First-principles data

* HCl-treated Si(110) (starting termination of one H per top Si, uptake of 1.6 HCl per nm²), recoil ejection of Cl from the surface, kick along the outward normal to the Cl atom, which has 1 Cl-Si bond to the surface and is outermost, 1.25 nm² cell at 0 K, one trajectory after a recoil of 4.276 eV, the departing fragment being the kicked atoms with any ligands that hung on them, less any that have broken away: r²SCAN molecular dynamics fragment magnetic moment from atomic-sphere integration, t = 221.21 fs 0.07 μ_B